Computed values

InGaTe2 in I222, -1% biaxial strain in the (100) plane
functional: PET-OMat-S (machine-learned potential)
strain energy: 0.788 meV atom⁻¹
mean in-plane stress σ∥ (positive = tensile): -0.401 GPa

Ba₃FeNb₂O₉ in #12
functional: PBE+U
V/N: 14 Å^3/atom

copper monoiodide, free-standing 2D crystal
functional: PBE
calculated band-gap energy: 2.1 eV

BIT in #12, under biaxial strain of +1.6% in the (001) plane
functional: PBE
calculated band-gap energy: 1.8 eV
experiment: unstrained Bi4Ti3O12 (phase not stated): band gap 3.1 eV

Mo₂S₅Se₃W₂ in #8, applied [001]–[010] shear of +2.25%
functional: PET-MAD-S 1.6+D3(BJ) (machine-learned potential)
strain energy: 2.587 meV atom⁻¹
shear stress τ: 1.908 GPa

Pb₅Se₂Te₃ in #12, under biaxial strain of -0.5% in the (001) plane
functional: PBEsol
strain energy: 0.513 meV atom⁻¹
mean in-plane stress σ∥ (positive = tensile): -0.506 GPa

PtS₄V in #10
functional: LDA
electronic density of states near the Fermi level (within about 0.2 eV): 0.440 states/eV per atom
spin polarisation of the electronic states near the Fermi level: 72.02 %
max. atomic spin moment ms: 1.008 Bohr magnetons

Al₁₀MoW in #149, uniaxial strain ∥ [11̄00]: -1%
functional: EAM (force field)
strain energy: 0.378 meV atom⁻¹
longitudinal stress in uniaxial tension (+) or compression (−): -0.774 GPa

CoF₆InNa in #150
functional: r2SCAN
total magnetic moment per atom: 0.3 μB per atom

In₆SSe₅, free-standing 2D crystal, in-plane strain: +2%, biaxial
functional: r2SCAN
electron affinity (EA): 4.5 eV

Ag₅CuSn₂ in #6
functional: PBEsol
V/N: 17 Å^3/atom

Ge5SiN8 in Pm, +1% uniaxial strain along [010], other dimensions held
functional: LDA
electron band mass: 0.31 m0

CoCu in #187, under biaxial strain of -1.6% in the (112̄0) plane
functional: MEAM (force field)
strain energy: 5.348 meV atom⁻¹
mean in-plane stress σ∥ (positive = tensile): -4.601 GPa

GeMg₁₂NiSi₄ in #189
functional: PBE
V/N: 19 Å^3/atom

In₅N₆Sc in #157
functional: r2SCAN
theoretical density: 6.324 g/cm³
mean nearest-neighbor separation: 2.136 Å
lattice parameter a: 6.131 Å
c: 5.671 Å
average Sc-site bond length (4 nearest neighbors): 2.102 Å

CuPt-ordered AlAs₂Ga in #160, [0001] axis strained by +3.6%, remaining dimensions unchanged
functional: GFN1-xTB (tight binding)
remark: without LO-TO splitting
maximum zone-center phonon frequency (no LO-TO splitting): 305 cm⁻¹

rock-salt KCl in Fm-3m, -1.2% biaxial strain in the (001) plane
functional: GW (G0W0@PBE)
calculated band-gap energy: 7.9 eV
experiment: unstrained KCl (Fm-3m): band gap 8.4 eV (direct)

4H-carborundum, (0001) biaxial strain, ε∥ = +2.4%, ε⊥ = 0
functional: PBE
strain energy: 20.90 meV atom⁻¹
mean in-plane stress σ∥ (positive = tensile): 12.69 GPa

hexagonal zinc monoselenide
functional: rSCAN
calculated band-gap energy: 1.9 eV
experiment: band gap 2.8 eV (wurtzite, 300 K, direct)

C₂Li₂Mn₃ in #55
functional: PBE
enthalpy of formation: 0.1 eV/atom

NTiZr in #31
functional: PET-OMAD-S (machine-learned potential)
remark: without LO-TO splitting
maximum zone-center phonon frequency (no LO-TO splitting): 580 cm⁻¹

Ge₃Si₂Sn in #156
functional: LDA
lowest zone-center optical phonon frequency (negative if imaginary): 49.23 cm⁻¹

Si₄Ta₃Zr in #6
functional: LDA
enthalpy of formation: -0.6 eV/atom

AlInN₂ in #8, uniaxial strain ∥ [010]: +1.2%
functional: r2SCAN
maximum first-shell Al–neighbour separation r_max: 2.000 Å
mean ε_trans: -0.325 %